Computed values

gaseous Sc(SH), name: (sulfanyl)scandium / PBE0-D3(BJ)//ωB97X-D3(BJ) (remark: not checked against measurements; a ground state's spin is unsure) / vertical ionization potential 6.25 eV / adiabatic ionization energy (AIE) 6.25 eV / VEA 0.97 eV / adiabatic electron affinity Eea 1.05 eV